Computed values

brannerite-type V2ZnO6 | DFT-r2SCAN | shear elastic modulus: 37 GPa | Young's modulus E: 93 GPa
Y5Os2Si (space group I4/mcm) | DFT-r2SCAN | shear elastic modulus: 29 GPa | Young's modulus E: 76 GPa